Computed values

ScSbO$_4$ (I$\bar{4}$) by revPBE+D3(BJ)-ATM -> energy of formation -1.89 eV per atom
Sc$_2$YGa$_3$N$_6$ (Pm) by DFT (PBEsol) -> energy of formation -1.03 eV per atom
ordered Cd$_{0.2}$Hg$_{0.2}$Zn$_{0.6}$S (R3m), (11$\bar{2}$0) in-plane biaxial strain of -0.75% by DFT-LDA -> volume 20.7 Å³ per atom
zinc-blende Sn$_{0.5}$Si$_{0.5}$, -4.5% (111) biaxial strain, out-of-plane dimension fixed by PET-MAD-S 1.6+D3(BJ) (machine-learned potential) -> lowest optical phonon at the zone centre (negative if imaginary) 381.8 cm⁻¹
Li$_4$CaMgSi$_2$ (R3m), (0001) in-plane biaxial strain of -2% by DFT (PBEsol) -> volume 18.1 Å³ per atom
anti-CdCl2-type Cs$_2$O, pressurized to 4 GPa by r2SCAN meta-GGA -> change in volume -17.59 %
Li$_2$AuP (P6$_3$/mmc), (0001) in-plane biaxial strain of -1.2% by MACE-MPA-0 (machine-learned potential) -> lowest optical phonon at the zone centre (negative if imaginary) -34.72 cm⁻¹
CaGe2 (Cmmm) by revTPSS -> calculated band gap 0.00 eV
Dy$_{11}$Ni$_4$In$_9$ (Cmmm) by DFT (PBE) -> lattice constant a 14.45 Å, lattice constant b 21.69 Å, lattice constant c 3.635 Å
TaAsCl, nanosheet, +3.2% uniaxial strain along the shortest lattice vector by PET-MAD-S 1.6 (machine-learned potential) -> lowest optical phonon at the zone centre (negative if imaginary) 125.8 cm⁻¹
CoRhAs (P$\bar{6}$2m) by r2SCAN meta-GGA -> net moment 0.45 μB per atom
Sn$_2$CdSeTe$_2$ (P3m1) by DFT (PBEsol) -> energy of formation -0.32 eV per atom
TlAlSb2 (P-4m2) by PET-OMAD-S (machine-learned potential) -> bulk modulus 44 GPa
wurtzite CdO by DFT (PBE) -> density 6.235 g/cm³, mean distance to the nearest neighbour 2.228 Å, lattice constant a 3.683 Å, lattice constant c 5.824 Å, shortest distance from Cd to another atom 2.228 Å [observed: CdO (rock-salt, Fm-3m): density = 8.15 g/cm³]
SnWO$_5$ (I4mm) by r2SCAN meta-GGA -> volume 18.5 Å³ per atom
Hf2ZrTiN4 (Cm) by DFT (PBE) -> lattice constant a 10.53 Å, lattice constant b 3.181 Å, lattice constant c 5.517 Å, density 10.08 g/cm³, mean distance to the nearest neighbour 2.223 Å, β of the conventional cell 99.99 °
delta′-NbN, (11$\bar{2}$0) in-plane biaxial strain of -3% by DFT (PBE) -> density of states at the Fermi level 0.206 states/eV per atom, mean Fermi velocity 5.088 10⁵ m/s, energy relative to the unstrained cell 41.56 meV/atom, mean in-plane stress, positive in tension -21.17 GPa
InAlPAs (Pmm2), +1.2% biaxial strain in the (001) plane by PBE0 -> calculated smallest direct gap 2.221 eV
ZrPtSe3Te, sheet by DFT (PBE) -> work function 4.40 eV
NbMo$_3$S$_8$ (Imm2), (010) in-plane biaxial strain of +0.8% by PBE+D3(BJ) -> volume 17.8 Å³ per atom
Pb$_3$S$_2$Se (Immm), [100] axis strained by +1.5%, remaining dimensions unchanged by DFT (PBEsol) -> energy relative to the unstrained cell 1.799 meV/atom, uniaxial stress, positive in tension 1.424 GPa
LiAc$_4$HgGe$_2$ (R$\bar{3}$m), +2% uniaxial strain parallel to [0001] by r2SCAN meta-GGA -> density of states within about 0.2 eV of the Fermi level 0.859 states/eV per atom
CdBrI (P$\bar{4}$m2) by DFT-LDA -> volume 33.7 Å³ per atom
Bi$_2$TiWO$_8$ (C2), -1.2% uniaxial strain parallel to [010] by DFT (PBE) -> volume 13.2 Å³ per atom